DFT results

With PBEsol on HSE06 geometries, we obtain for F on O's site next to Zr on Y's site in cubic Y2O3 (Ia-3) (charge +1, spin 1/2, on the Y site with 6 O at a mean 2.28 Å, about C1 symmetry, nucleus: Zr with 5 O at 2.06 to 2.25 Å, part of the defect and with the most spin) (remark: not checked against measurements) a ⁹¹Zr quadrupole coupling constant CQ of -79.2 MHz.
With PBEsol on HSE06 geometries, we obtain for the Ta_Hf–O_i center in HfZrO4 (Pc, No. 7) (polar orthorhombic phase, Hf and Zr in alternate (001) planes, charge -2, spin 1/2, about C1 symmetry, nucleus: Zr with 7 O at 2.03 to 2.30 Å, 3.42 Å from the atom with the most spin) (remark: not checked against measurements) a ⁹¹Zr quadrupole coupling constant CQ of 33.3 MHz.
With DD-PBE0 on HSE06 geometries, we obtain for the Si_Hf–Zr_Hf center in monoclinic HfO2 (charge +1, spin 1/2, about C1 symmetry, nucleus: Zr with 7 O at 2.01 to 2.52 Å, part of the defect, 4.1 Å from the atom with the most spin) a ⁹¹Zr quadrupole coupling constant CQ of -64.5 MHz and a Voronoi spin population of the atom of 0.000 electrons.
Calculations on the Ga_Zr–V_O center in monoclinic ZrO2 (charge 0, spin 1/2, on the O site with 3 Zr at a mean 2.09 Å, about C1 symmetry, nucleus: Zr with 6 O at 2.04 to 2.28 Å, 3.48 Å from the atom with the most spin) with DFT-HSE06 (remark: not checked against measurements; this charge is never the stable one) yield a ⁹¹Zr quadrupole coupling constant CQ of -52.1 MHz and a η of 0.60.
With DD-PBE0 on HSE06 geometries, we obtain for interstitial H in ZrSiO4 (I41/amd) (charge 0, spin 1/2, about C1 symmetry, nucleus: Zr with 8 O at 2.16 to 2.34 Å and 1 H at 2.53 Å, with the most spin) (remark: not checked against measurements; this charge is never the stable one) a ⁹¹Zr quadrupole coupling constant CQ of -52.1 MHz.
Calculations on the Cl_O–Zr_Al center in α-Al2O3 (charge 0, spin 1, about C1 symmetry, nucleus: Zr with 5 O at 2.11 to 2.31 Å and 1 Cl at 2.35 Å, part of the defect and with the most spin) with DFT-HSE06 (remark: not checked against measurements; the ground state is unsure) yield a ⁹¹Zr quadrupole coupling constant CQ of 53.2 MHz and a η of 0.84.